First-principles data

We ran r²SCAN on a neutral S-on-Hg antisite (site 2 of 2) in CdHg3S2Te2 [Amm2] (32-atom cell) and found that its theoretical widest gap near the Fermi level is 0.347 eV and its theoretical gap between filled and empty levels is 0.347 eV.
We ran mBEEF on Tl substituting for Al in CaZn4Al2 [I4/mmm] (1 in 8) and found that its density of states within about 0.4 eV of the Fermi level is 0.362 states/eV per atom.
When neutral V_O (next to 1 Hf and 2 Sn) in HfSnO4 [P-421m] (pure-element reservoirs, 24-atom supercell) is calculated with SCAN (remark: doubtful: it includes the strain energy of another functional's geometry), the defect formation energy is 4.94 eV.
We ran PBEsol on Al_Co in Fe2CoNi9 [P4/mmm] (1/4 substitution) and found that its density of states within about 0.4 eV of the Fermi level is 1.006 states/eV per atom, its spin polarisation near the Fermi level is -62.81 %, its net spin moment of the cell is 49.08 μB and its largest spin moment on one atom is 2.845 μB.
When Fe_Ti in ZrTiTe4 [P2/m] (1/4 substitution) is calculated with r²SCAN+rVV10, the lattice constant a is 6.620 Å, the lattice constant b is 3.910 Å, the lattice constant c is 6.739 Å, the mean distance from the doped site to its 6 nearest neighbours is 2.792 Å and the change in volume per atom is -0.029 %.
We ran optB88-vdW on Pt3Se4Te2 [R3] and found that its density of states within about 0.4 eV of the Fermi level is 0.336 states/eV per atom.
When a nanosheet of HfVS2Se2 [Pm] (thickness of 2 layers) is calculated with r²SCAN, the theoretical band gap is 0.00 eV.
When ZnSe [R3m] is calculated with PET-MAD-S 1.6 (machine-learned potential), the energy of formation is -0.87 eV/atom. In the lab, ZnSe (cubic, F-43m) shows a formation enthalpy of -168 kJ/mol.
When BaSI [C2/m] is calculated with HSE06 (remark: doubtful), the mean electron mass is 0.72 m_e.
We ran r²SCAN on Pd3Te2 [Cmcm] and found that its density of states within about 0.2 eV of the Fermi level is 0.579 states/eV per atom.
We ran SevenNet-l3i5 (machine-learned potential) on a (100)-oriented surface of CaPtZnAl2 [I4mm] (10.3 Å thick layer) and found that its surface energy is 0.95 J/m2.
We ran r²SCAN on the (101) surface of La6Sn3O2 [I4/mmm] (9.5 Å film) and found that its mean distance to the nearest neighbour is 2.692 Å, its distance between the film's outermost nuclei is 8.806 Å and its shortest distance between two atoms is 2.369 Å.
When a (110)-oriented surface of CsTiSeS2 [P-1] (3.4 Å thick layer) is calculated with PBEsol, the ionization energy is 3.37 eV.
When neutral V_Al (site 6 of 6) in GaAl3As4 [P3m1] (64 atoms per supercell) is calculated with r²SCAN, the mean outward shift of the defect site's first shell of neighbours is -0.004 Å and the largest shift of a host atom is 0.033 Å.
We ran SCAN+rVV10 on CrWCN [P3m1] and found that its density of states within about 0.2 eV of the Fermi level is 0.522 states/eV per atom and its mean Fermi velocity is 3.521 10⁵ m/s.
We ran WC on Ta3W3Si2Ge [P-62m] and found that its density of states within about 0.4 eV of the Fermi level is 0.384 states/eV per atom.